Relaxed structures from a DFT study of the aqueous equilibrium [Ge(C2H4NO2)(OH)5]²⁻ + C2H5NO2 ⇌ [Ge(C2H4NO2)2(OH)4]²⁻ + H2O; ligand, in any protonation state: glycinate

They can include metastable forms and fragments. Learned potentials proposed many of the starting structures.

A dissolved species (4 C, 1 Ge, 12 H, 2 N and 8 O atoms, charge -2, singlet), relaxed in B3LYP-D4 in a continuum of water:
27
pbc="F F F"
Ge -0.423 0.27 -0.02
N 0.097 2.195 -0.75
C 1.51 2.574 -0.921
C 2.195 1.86 -2.092
O 3.447 1.968 -2.149
O 1.472 1.257 -2.934
H -0.395 2.32 -1.639
H -0.346 2.843 -0.093
H 2.057 2.361 0.006
H 1.589 3.658 -1.112
N -1.162 -1.569 0.644
C -0.268 -2.523 1.317
C -0.976 -3.753 1.91
O -0.219 -4.617 2.432
O -2.232 -3.813 1.85
H -1.942 -1.344 1.266
H -1.592 -2.02 -0.169
H 0.497 -2.86 0.606
H 0.254 -2.003 2.133
O 1.368 -0.247 0.124
O -0.49 -0.401 -1.767
O -0.336 0.907 1.752
O -2.224 0.856 -0.098
H 1.705 0.018 0.991
H 0.17 0.096 -2.293
H -1.191 1.292 1.991
H -2.562 0.676 -0.987

A dissolved species (4 C, 1 Ge, 12 H, 2 N and 8 O atoms, charge -2, singlet), relaxed in B3LYP-D4 in a continuum of water:
27
pbc="F F F"
Ge -0.863 -0.3 0.895
N 0.008 -1.893 -0.25
C 1.441 -2.215 -0.14
C 2.34 -1.236 -0.902
O 3.568 -1.278 -0.63
O 1.805 -0.494 -1.774
H -0.541 -2.703 0.049
H -0.228 -1.754 -1.237
H 1.634 -3.218 -0.559
H 1.731 -2.237 0.917
N -0.469 0.919 -0.732
C -0.096 2.325 -0.511
C -0.175 3.195 -1.776
O -0.728 2.716 -2.8
O 0.309 4.356 -1.672
H -1.296 0.89 -1.335
H 0.29 0.453 -1.26
H 0.924 2.367 -0.107
H -0.765 2.766 0.241
O -1.764 1.04 1.849
O -2.445 -0.74 -0.035
O -1.084 -1.647 2.201
O 0.834 0.218 1.515
H -1.117 1.527 2.38
H -2.907 -1.431 0.461
H -1.492 -1.245 2.981
H 1.087 -0.381 2.232

A dissolved species (4 C, 1 Ge, 12 H, 2 N and 8 O atoms, charge -2, singlet), relaxed in B3LYP-D4 in a continuum of water:
27
pbc="F F F"
Ge 0.93 0.659 -0.531
N -0.684 -0.07 -1.745
C -0.816 -1.509 -2.034
C -1.37 -2.315 -0.854
O -1.944 -1.686 0.079
O -1.252 -3.565 -0.929
H -0.542 0.433 -2.624
H -1.572 0.278 -1.373
H 0.16 -1.912 -2.33
H -1.508 -1.661 -2.879
N -0.406 0.546 1.049
C 0.098 0.34 2.415
C -0.997 0.337 3.495
O -2.174 0.634 3.162
O -0.611 0.045 4.661
H -1.051 -0.226 0.804
H -0.969 1.4 1.025
H 0.816 1.134 2.662
H 0.641 -0.613 2.455
O 2.335 1.366 0.49
O 1.41 -1.089 -0.064
O 0.151 2.36 -0.834
O 1.872 0.647 -2.167
H 2.25 2.331 0.493
H 1.911 -1.474 -0.795
H 0.531 2.724 -1.647
H 2.792 0.887 -1.986

A dissolved species (4 C, 1 Ge, 12 H, 2 N and 8 O atoms, charge -2, singlet), relaxed in B3LYP-D4 in a continuum of water:
27
pbc="F F F"
Ge -0.654 -0.304 1.046
N 0.053 -1.862 -0.256
C 1.491 -2.162 -0.349
C 2.269 -1.146 -1.191
O 3.522 -1.183 -1.093
O 1.614 -0.38 -1.953
H -0.437 -2.686 0.101
H -0.319 -1.713 -1.199
H 1.639 -3.149 -0.82
H 1.919 -2.21 0.66
N -0.568 0.931 -0.616
C -0.284 2.366 -0.458
C -0.287 3.156 -1.778
O -0.636 2.566 -2.834
O 0.054 4.368 -1.688
H -1.452 0.816 -1.116
H 0.16 0.513 -1.222
H 0.694 2.485 0.024
H -1.033 2.815 0.208
O -1.49 1.076 2.012
O -2.308 -0.988 0.419
O -0.54 -1.514 2.486
O 1.102 0.255 1.374
H -1.647 0.751 2.91
H -3.006 -0.428 0.788
H -1.349 -2.045 2.508
H 1.494 -0.328 2.038

A dissolved species with 12 outer waters (4 C, 1 Ge, 36 H, 2 N and 20 O atoms, charge -2, singlet), relaxed in B3LYP-D4 in a continuum of water:
63
pbc="F F F"
Ge 1.173 0.657 -0.765
N -0.384 -0.029 -2.059
C -0.59 -1.473 -2.271
C -1.236 -2.166 -1.076
O -1.875 -1.463 -0.25
O -1.123 -3.425 -1.025
H -0.146 0.402 -2.956
H -1.271 0.404 -1.78
H 0.367 -1.95 -2.503
H -1.26 -1.634 -3.133
N -0.244 0.658 0.747
C 0.18 0.385 2.126
C -0.945 0.51 3.157
O -2.047 1.009 2.821
O -0.664 0.104 4.325
H -0.949 -0.044 0.467
H -0.722 1.56 0.714
H 0.976 1.086 2.411
H 0.601 -0.627 2.18
O 2.509 1.388 0.345
O 1.589 -1.065 -0.249
O 0.46 2.397 -1.165
O 2.224 0.692 -2.334
H 2.379 2.344 0.421
H 2.054 -1.568 -0.949
H 0.933 2.753 -1.932
H 3.164 0.757 -2.083
O 2.885 -2.792 -2.156
H 2.72 -2.281 -2.979
H 2.216 -3.515 -2.177
O -2.581 0.331 6.234
H -3.409 0.538 5.776
H -1.908 0.262 5.507
O 1.698 -1.119 4.912
H 1.668 -1.252 5.871
H 0.843 -0.669 4.693
O -2.258 2.642 -1.296
H -1.271 2.589 -1.331
H -2.436 2.866 -0.353
O -1.918 -5.02 1.024
H -2.761 -5.425 0.772
H -1.674 -4.438 0.257
O 0.926 -4.772 -2.149
H 0.143 -4.27 -1.797
H 0.681 -5.014 -3.055
O 0.261 4.112 0.928
H 0.391 3.545 0.123
H 0.394 5.022 0.625
O -2.395 3.365 1.407
H -1.477 3.712 1.327
H -2.299 2.531 1.922
O 2.236 -1.099 -4.295
H 2.962 -0.847 -4.885
H 2.207 -0.384 -3.597
O 4.824 0.875 -0.921
H 4.045 1.121 -0.352
H 5.291 1.708 -1.081
O -2.253 -2.498 2.297
H -2.193 -3.449 2.07
H -2.138 -2.072 1.416
O -3.118 4.646 -2.941
H -2.791 3.941 -2.326
H -2.66 5.451 -2.658
